Calculations on orthorhombic Eu2Pd3P5 (Ibam) with PBE+U yield a magnetization M of 1.40 μB per atom.
With LDA (VWN), we obtain for NbNiCo2 (P4/mmm) a magnetization M of 0.16 μB per atom.